DFT results

Calculations on an antiparallel bilayer of PtS2 on H-MoTe2 midway between AbA BaC and AbA CbA stacking (sites lettered from the bottom, anions in capitals, strained to a common lattice) with rev-vdW-DF2 in Quantum ESPRESSO on VASP's geometries (remark: not checked against measurements; sensitive to the choice of valence shells) yield a total energy minus that of the AbA BaC stacking sequence of 23.02 meV per unit cell.
With r²SCAN+rVV10, we obtain for an antiparallel bilayer of HfS2 on H-MoTe2 with its upper layer shifted 7/12 of the cell's long diagonal from AbA AcB stacking (sites lettered from the bottom, anions in capitals, strained to a common lattice, AbA BaC is at 1/3) (remark: not checked against measurements; rough, as the gap is nearly or fully closed) a total energy minus that of the AbA BaC stacking sequence of 1.10 meV per unit cell, a spacing of the atomic planes bounding the van der Waals gap of 3.344 Å and a Δφ (electrostatic potential in vacuum, above minus below) of -161.9 mV.
Calculations on an antiparallel bilayer of CdI2-type ZnCl2 on H-MoTe2 midway between AbA BaC and AbA CbA stacking (sites lettered from the bottom, anions in capitals, strained to a common lattice) with r²SCAN+rVV10 (remark: not checked against measurements) yield a total energy minus that of the AbA BaC stacking sequence of 14.07 meV per unit cell, a spacing of the atomic planes bounding the van der Waals gap of 3.537 Å and a Δφ (electrostatic potential in vacuum, above minus below) of 121.6 mV.
Calculations on monolayer MgCl2 on monolayer H-MoTe2 in antiparallel AbA AcB stacking (sites lettered from the bottom, anions in capitals, strained to a common lattice) with optB86b-vdW (remark: not checked against measurements; sensitive to the choice of valence shells) yield a total energy minus that of the AbA BaC stacking sequence of 50.50 meV per unit cell and a spacing of the atomic planes bounding the van der Waals gap of 3.913 Å.
Calculations on an antiparallel bilayer of SnS2 on H-MoTe2 with its upper layer shifted 5/6 of the cell's long diagonal from AbA AcB stacking (sites lettered from the bottom, anions in capitals, strained to a common lattice, AbA BaC is at 1/3) with r²SCAN+rVV10 (remark: not checked against measurements) yield a total energy minus that of the AbA BaC stacking sequence of 56.71 meV per unit cell, a spacing of the atomic planes bounding the van der Waals gap of 3.706 Å and a Δφ (electrostatic potential in vacuum, above minus below) of -35.0 mV.
With rev-vdW-DF2, we obtain for a bilayer of PtSSe (S-Pt-Se from the bottom) on H-MoTe2 in AbA AcB stacking (sites lettered from the bottom, anions in capitals, strained to a common lattice) (remark: not checked against measurements; sensitive to the choice of valence shells) a total energy minus that of the AbA BaC stacking sequence of 98.71 meV per unit cell and a spacing of the atomic planes bounding the van der Waals gap of 3.817 Å.
With optB86b-vdW, we obtain for monolayer ZrS2 on monolayer H-MoTe2 in antiparallel AbA AcB stacking (sites lettered from the bottom, anions in capitals, strained to a common lattice) (remark: not checked against measurements; rough, as the gap is nearly or fully closed; sensitive to the choice of valence shells) a total energy minus that of the AbA BaC stacking sequence of 69.04 meV per unit cell and a spacing of the atomic planes bounding the van der Waals gap of 3.729 Å.